DFT results

crystal  space group  functional  result
Ru<sub>2</sub>ZnAl<sub>3</sub>  P4/mmm  r2SCAN  mean Bader charge (Ru) -2.42 e; mean Bader charge (Zn) -0.56 e; mean Bader charge (Al) 1.80 e
Fe4Ge2Tm  Pnnm, #58  r2SCAN  mean Bader charge (Tm) 1.60 e; mean Bader charge (Fe) 0.03 e; mean Bader charge (Ge) -0.86 e
MnPdCu6  P-6m2  r2SCAN  mean Bader charge (Mn) 0.72 e; mean Bader charge (Pd) -0.40 e; mean Bader charge (Cu) -0.05 e
CuFeAlO<sub>4</sub>  P4<sub>1</sub>22  r2SCAN+U  mean Bader charge (Cu) 1.24 e; mean Bader charge (Fe) 1.91 e; mean Bader charge (Al) 2.58 e; mean Bader charge (O) -1.43 e
Sc<sub>3</sub>AuC  Imma  r2SCAN  mean Bader charge (Sc) 1.62 e; mean Bader charge (Au) -2.54 e; mean Bader charge (C) -2.33 e
Ta<sub>4</sub>Ge<sub>2</sub>C  Pbam  r2SCAN  mean Bader charge (Ta) 1.03 e; mean Bader charge (Ge) -1.05 e; mean Bader charge (C) -2.02 e
Co<sub>2</sub>Ni<sub>4</sub>Ga<sub>2</sub>C  P4/mmm  r2SCAN  mean Bader charge (Co) 0.25 e; mean Bader charge (Ni) -0.08 e; mean Bader charge (Ga) 0.44 e; mean Bader charge (C) -1.05 e
Ti<sub>5</sub>IrPd<sub>4</sub>  P4/mmm  r2SCAN  mean Bader charge (Ti) 1.32 e; mean Bader charge (Ir) -1.61 e; mean Bader charge (Pd) -1.24 e
PbSO<sub>4</sub>  Pnma  r2SCAN  mean Bader charge (Pb) 1.60 e; mean Bader charge (S) 4.06 e; mean Bader charge (O) -1.41 e
Y<sub>4</sub>Ru<sub>3</sub>Rh  P4/mmm  r2SCAN  mean Bader charge (Y) 1.53 e; mean Bader charge (Ru) -1.52 e; mean Bader charge (Rh) -1.54 e
SrV<sub>2</sub>(P<sub>2</sub>O<sub>7</sub>)<sub>2</sub>  P-1  r2SCAN+U  mean Bader charge (Sr) 1.73 e; mean Bader charge (V) 2.07 e; mean Bader charge (P) 3.89 e; mean Bader charge (O) -1.53 e
C<sub>16</sub>H<sub>12</sub>N<sub>6</sub>S<sub>4</sub>Zn  P-1  r2SCAN+rVV10  mean Bader charge (Zn) 1.31 e; mean Bader charge (C) 0.22 e; mean Bader charge (N) -1.38 e; mean Bader charge (H) 0.20 e; mean Bader charge (S) 0.28 e
Sc<sub>3</sub>MgAl<sub>12</sub>  P4/mmm  r2SCAN  mean Bader charge (Sc) 1.27 e; mean Bader charge (Mg) 1.58 e; mean Bader charge (Al) -0.45 e
ZrFe<sub>4</sub>Si<sub>2</sub>  Pnnm  r2SCAN  mean Bader charge (Zr) 1.64 e; mean Bader charge (Fe) -0.06 e; mean Bader charge (Si) -0.69 e
Y<sub>5</sub>ScS<sub>6</sub>  C2/m  r2SCAN  mean Bader charge (Y) 1.73 e; mean Bader charge (Sc) 1.62 e; mean Bader charge (S) -1.71 e
SrAu<sub>2</sub>Al<sub>2</sub>  I4/mmm  r2SCAN  mean Bader charge (Sr) 1.42 e; mean Bader charge (Au) -1.80 e; mean Bader charge (Al) 1.09 e
Sr<sub>2</sub>ScO<sub>4</sub>  I4/mmm  r2SCAN  mean Bader charge (Sr) 1.60 e; mean Bader charge (Sc) 2.05 e; mean Bader charge (O) -1.31 e
CsK<sub>2</sub>In<sub>3</sub>Cl<sub>6</sub>  C2/m  r2SCAN+rVV10  mean Bader charge (Cs) 0.84 e; mean Bader charge (K) 0.85 e; mean Bader charge (In) 0.76 e; mean Bader charge (Cl) -0.80 e
C<sub>12</sub>H<sub>8</sub>CuMo<sub>3</sub>N<sub>4</sub>O<sub>11</sub>  P-1  r2SCAN+rVV10  mean Bader charge (Cu) 1.27 e; mean Bader charge (Mo) 2.74 e; mean Bader charge (C) 0.39 e; mean Bader charge (O) -1.00 e; mean Bader charge (N) -1.05 e; mean Bader charge (H) 0.12 e
Rb<sub>2</sub>KHgF<sub>6</sub>  P-1  r2SCAN  mean Bader charge (Rb) 0.91 e; mean Bader charge (K) 0.89 e; mean Bader charge (Hg) 1.59 e; mean Bader charge (F) -0.72 e
C<sub>12</sub>H<sub>12</sub>F<sub>6</sub>N<sub>2</sub>O<sub>4</sub>Si  P2<sub>1</sub>/c  r2SCAN+rVV10  mean Bader charge (N) -1.36 e; mean Bader charge (H) 0.32 e; mean Bader charge (Si) 3.41 e; mean Bader charge (C) 0.46 e; mean Bader charge (O) -1.22 e; mean Bader charge (F) -0.86 e
MgAg<sub>2</sub>Zn<sub>2</sub>  P4/mbm  r2SCAN  mean Bader charge (Mg) 1.46 e; mean Bader charge (Ag) -0.74 e; mean Bader charge (Zn) 0.01 e
Ti2PdC  R-3m  r2SCAN  mean Bader charge (Ti) 1.54 e; mean Bader charge (Pd) -1.08 e; mean Bader charge (C) -2.00 e
ZrZn<sub>4</sub>  Imma  r2SCAN  mean Bader charge (Zr) 1.36 e; mean Bader charge (Zn) -0.34 e
Ca<sub>2</sub>LaGe<sub>4</sub>  Immm  r2SCAN  mean Bader charge (Ca) 1.34 e; mean Bader charge (La) 1.41 e; mean Bader charge (Ge) -1.02 e
Ti2V3C4  C2/m  r2SCAN  mean Bader charge (Ti) 1.45 e; mean Bader charge (V) 1.42 e; mean Bader charge (C) -1.79 e
Ni<sub>2</sub>SnTe<sub>3</sub>  P-3m1  r2SCAN+rVV10  mean Bader charge (Ni) -0.08 e; mean Bader charge (Sn) 0.52 e; mean Bader charge (Te) -0.12 e
Ag<sub>2</sub>CuBrCl<sub>2</sub>  Cmc2<sub>1</sub>  r2SCAN+rVV10  mean Bader charge (Ag) 0.53 e; mean Bader charge (Cu) 0.59 e; mean Bader charge (Br) -0.47 e; mean Bader charge (Cl) -0.59 e
C<sub>12</sub>H<sub>6</sub>O<sub>4</sub>S<sub>2</sub>  P2<sub>1</sub>/c  r2SCAN+rVV10  mean Bader charge (C) 0.27 e; mean Bader charge (H) 0.13 e; mean Bader charge (O) -1.18 e; mean Bader charge (S) 0.30 e
HfNbMnCo  F-43m  r2SCAN  mean Bader charge (Hf) 1.31 e; mean Bader charge (Nb) 0.69 e; mean Bader charge (Mn) -0.99 e; mean Bader charge (Co) -1.01 e
Cr<sub>3</sub>Se<sub>2</sub>S<sub>2</sub>  C2/m  r2SCAN  mean Bader charge (Cr) 1.27 e; mean Bader charge (Se) -0.82 e; mean Bader charge (S) -1.09 e
CsGdMnO<sub>3</sub>  Cmcm  r2SCAN+U  mean Bader charge (Cs) 0.82 e; mean Bader charge (Gd) 2.09 e; mean Bader charge (Mn) 1.33 e; mean Bader charge (O) -1.41 e